PET-MAD-S 1.6 (machine-learned potential) predicts that Na2PtO3 (Fddd) ((001) in-plane biaxial strain of -1%) has an E_strain of 1.458 meV per atom and a ⟨σ∥⟩ (tension positive) of -2.127 GPa. DFT-PBEsol predicts that TaNb3O8 (Cmmm) (+5.4% shear strain between [010] and [100]) has an E_strain of 4.613 meV per atom and a shear stress σs of 2.378 GPa. PET-OMat-S (machine-learned potential) gives Be12Co (I4/mmm) ((001) in-plane biaxial strain of -1%) an E_strain of 1.714 meV per atom and a ⟨σ∥⟩ (tension positive) of -3.471 GPa. EAM (force field) predicts that CoAg (P-6m2) ([1-100] axis strained uniaxially by -2.4%) has an E_strain of 3.663 meV per atom and a uniaxial stress σ (positive in tension) of -3.368 GPa. SevenNet-0 (machine-learned potential) gives wurtzite InSb (P63mc) (+0.8% uniaxial strain along [1-100]) an E_strain of 0.261 meV per atom and a uniaxial stress σ (positive in tension) of 0.285 GPa. PET-OMat-S (machine-learned potential) predicts that TiZn2 (P63/mmc) ([11-20] axis strained uniaxially by -1%) has an E_strain of 0.781 meV per atom and a uniaxial stress σ (positive in tension) of -1.633 GPa. DFT-PBE predicts that Mg2AsCl (R3m) (uniaxially strained by +2.25% along [0001], zero transverse strain) has an E_strain of 0.896 meV per atom and a uniaxial stress σ (positive in tension) of 0.484 GPa. PET-MAD-S 1.6 (machine-learned potential) predicts that cubic BaCl2 (Fm-3m) (+0.75% uniaxial strain along [001]) has an E_strain of 0.264 meV per atom and a uniaxial stress σ (positive in tension) of 0.326 GPa. PBE+D3(BJ) predicts that demicheleite-(Br) (BiSBr) ([001] axis strained uniaxially by +1.2%) has an E_strain of 0.173 meV per atom and a uniaxial stress σ (positive in tension) of 0.232 GPa. MACE-MPA-0 (machine-learned potential) gives Fe (I4/mmm) ((001) in-plane biaxial strain of -0.5%) (remark: doubtful) an E_strain of 0.198 meV per atom and a ⟨σ∥⟩ (tension positive) of -0.625 GPa. PET-OMat-S+D3(BJ) (machine-learned potential) gives TaSbV2O10 (P4) ((001) in-plane biaxial strain of +1.6%) an E_strain of 2.605 meV per atom and a ⟨σ∥⟩ (tension positive) of 2.173 GPa. DFT-PBEsol predicts that PdNiSi2 (Pmc21) ([001] axis strained uniaxially by -1%) (remark: doubtful) has an E_strain of 0.938 meV per atom. DFT-PBEsol gives GaAlAsBi (I212121) ((001) in-plane biaxial strain of -2%) an E_strain of 5.725 meV per atom and a ⟨σ∥⟩ (tension positive) of -1.712 GPa. rigid-ion Morse (force field) gives Ti2GeO6 (C222) (uniaxially strained by +2.4% along [100], zero transverse strain) an E_strain of 4.232 meV per atom and a uniaxial stress σ (positive in tension) of 3.055 GPa. DFT-PBE predicts that YInSc2Al2N6 (C2) ([010] axis strained uniaxially by +1.6%) has an E_strain of 2.480 meV per atom and a uniaxial stress σ (positive in tension) of 4.601 GPa. PET-OMAD-S (machine-learned potential) gives HfZrTiGeO8 (I-4) (+3% biaxial strain parallel to (001), zero out-of-plane strain) an E_strain of 30.96 meV per atom and a ⟨σ∥⟩ (tension positive) of 14.82 GPa. DFT-PBE gives layered hexagonal AlN (P63/mmc) ([0001] axis strained uniaxially by -2.4%) an E_strain of 4.270 meV per atom and a uniaxial stress σ (positive in tension) of -5.730 GPa. DFT-PBEsol predicts that chalcopyrite ZnGeAs2 (I-42d) (-1.5% biaxial strain in the (110) plane) has an E_strain of 4.739 meV per atom and a ⟨σ∥⟩ (tension positive) of -2.232 GPa. PET-OMat-S (machine-learned potential) predicts that ordered Mg0.5Zn0.5O (P-4m2) ((110) in-plane biaxial strain of -2.4%) has an E_strain of 5.319 meV per atom and a ⟨σ∥⟩ (tension positive) of -2.980 GPa. PET-OMat-S (machine-learned potential) predicts that antifluorite Mg2Pb ((001) in-plane biaxial strain of +1.5%) has an E_strain of 2.416 meV per atom and a ⟨σ∥⟩ (tension positive) of 0.956 GPa. PET-MAD-S 1.6+D3(BJ) (machine-learned potential) predicts that NaLaZr2O6 (I-42m) ((001) in-plane biaxial strain of -2%) has an E_strain of 10.41 meV per atom and a ⟨σ∥⟩ (tension positive) of -6.456 GPa. DFT-PBEsol gives a sheet of MoSe2 (+1.2% uniaxial strain in its plane, at right angles to a shortest lattice vector) an E_strain of 1.379 meV per atom and a uniaxial membrane stress (negative in compression) of 1.315 N/m. MACE-MPA-0 (machine-learned potential) gives ordered TiNiGe0.25Si0.75 (Pm) ([010], [001] shear strain component = +2.25%) an E_strain of 2.154 meV per atom and a shear stress σs of 2.274 GPa. PET-OMat-S+D3(BJ) (machine-learned potential) predicts that WMoS4 (R3m) (+3% biaxial strain in the (0001) plane) has an E_strain of 25.43 meV per atom and a ⟨σ∥⟩ (tension positive) of 7.492 GPa.